With r²SCAN, we obtain for Na2HgS2 (space group I4/mmm) (on the lattice of Na2HgSe2) an average nearest-neighbor distance ⟨d_NN⟩ of 2.610 angstrom and an average distance from the S site to its first coordination shell of 2.332 angstrom.
Calculations on Sc4HfTiIr6 (space group C2/m) ((100) biaxial strain, ε_∥ = +1%, ε_⊥ = 0) with r²SCAN yield an average nearest-neighbor distance ⟨d_NN⟩ of 2.759 angstrom, a shortest Sc–X distance (X in the first shell) of 2.770 angstrom and a longest Sc bond length in the first coordination shell of 3.441 angstrom.
With r²SCAN, we obtain for Sc5C3N (space group P63mc) (+4.5% shear strain between [0001] and [1-100]) an average nearest-neighbor distance ⟨d_NN⟩ of 2.138 angstrom, a shortest Sc–X distance (X in the first shell) of 2.065 angstrom and a longest Sc bond length in the first coordination shell of 2.313 angstrom.
Calculations on RuCd2 (space group I4/mcm) (lattice parameters set to RuSn2 values) with r²SCAN yield an average nearest-neighbor distance ⟨d_NN⟩ of 2.703 angstrom and an avg. NN distance at the Cd site (15 neighbors) of 3.278 angstrom.